AM05 run on cubic Rb2TeI6 finished: lattice constant a = 11.819 Å